DFT results

As2S6Ti (R3)
functional: HSE06+D3
density: 2.945 g/cm³
mean distance to the nearest neighbour: 2.192 Å
lattice constant a: 6.189 Å
lattice constant c: 19.89 Å
mean distance from As to its 4 nearest neighbours: 2.208 Å

LiPd2Au9 intermetallic (P-3m1)
functional: DFT-r2SCAN
density: 16.50 g/cm³
mean distance to the nearest neighbour: 2.848 Å
lattice constant a: 5.713 Å
lattice constant c: 7.095 Å
mean distance from the Au site to its 12 nearest neighbours: 2.870 Å